Calculated properties

When the (111) surface of Y2Sc2O in P4/mmm is calculated with r²SCAN+rVV10, the surface energy per unit area is 1.4 J m⁻².

When Bi6NpO12 in R-3 is calculated with r2SCAN, the shear modulus is 29 GPa and the modulus of elasticity in tension is 74 GPa.

When Y4ThN5 in I4/m is calculated with r²SCAN+rVV10, the net magnetic moment μ is 0.0 Bohr magnetons per atom.

We ran r²SCAN+rVV10 on K4MgBr6 in R-3c and found that its E_form is -1.9 eV per atom.

We ran r²SCAN+rVV10 on Mg2Ge3O8 in C2/m and found that its position of the hole polaron level relative to the valence band edge is 2.21 eV and its E_ST(h⁺) is 0.906 eV.

We ran r2SCAN on the (101) surface of Ga8Nb7SbO32 in Cm and found that its surface energy per unit area is 0.9 J m⁻².

We ran r²SCAN+U on Ca2W3O8 in Cm and found that its shear modulus is 61 GPa and its modulus of elasticity in tension is 161 GPa.

When Ca6N3HI2 in P-3m1 is calculated with HSE06, the E_form is -1.1 eV per atom.

We ran r²SCAN+U on a neutral V vacancy in Lu2V2O7 in P-1 and found that its change in total cell magnetization due to one vacancy is -5 Bohr magnetons.

We ran r²SCAN+rVV10 on CuInSnS4 in P4322 and found that its E_form is -0.6 eV per atom.

We ran r2SCAN on the Cr2Mn3Ga(11-20) surface in P-3m1 and found that its workfunction is 4.4 eV.

When Y2Ir3Al in R-3m is calculated with r2SCAN, the atomic volume is 18 Å³ per atom.

When the AlI3Cl6(11-1) surface in C2/c is calculated with r²SCAN+rVV10, the surface energy per unit area is 0.1 J m⁻².

When Cs2AsP2 in Fmmm is calculated with r²SCAN+rVV10, the atomic volume is 36 Å³ per atom.

When rhombohedral molybdenum diselenide is calculated with r2SCAN, the ρ is 6.46 g/cm³, the E_hull (compound itself excluded from the hull) is -241 meV per atom and the cohesive energy is 4.31 eV per atom. In the lab, MoSe2 (2H, P63/mmc) shows a density of 6.9 g/cm³. In the lab, MoSe2 (P63/mmc) shows a cohesive energy of 4.55 eV per atom (heats of formation).

We ran DD-RSH-CAM with spin-orbit coupling on KNb3O8 in P21/m and found that its calculated energy band gap is 6.6 eV. In experiments on KNb3O8 (Cmcm), the optical gap is 3.06 eV (solid-state synthesis, photocatalyst powder).

We ran RPA, on RPBE's structures on the (001) surface of W2B in I4/mcm (sites: 2) and found that its CO adsorption energy (RPA) is -2.33 eV.

We ran r2SCAN on ScTi2N2 in Immm and found that its shear modulus is 133 GPa and its modulus of elasticity in tension is 321 GPa.

We ran r²SCAN+D4 on the Sb4Se3(0001) surface in R-3m and found that its surface energy per unit area is 0.2 J m⁻².

When a neutral O-site vacancy in BST50 (BaSrTi2O6) in I4mm (μ_O at the O-rich limit) is calculated with r2SCAN, the defect formation energy is 5.2 eV.

We ran HSE06 on Sr3Lu4O9 in R3 and found that its calculated E_g^dir is 4.74 eV.

We ran r²SCAN+rVV10 on KTlCO3 in C2/c and found that its net magnetic moment μ is 0.0 Bohr magnetons per atom.

We ran LDA on YPd2P2 in I4/mmm and found that its ρ is 7.70 g/cm³, its E_hull (compound itself excluded from the hull) is 10 meV per atom and its N(E_F) is 0.25 per eV per atom.

We ran r2SCAN on Ag5Au2 in C2/c and found that its E_form is -0.1 eV per atom.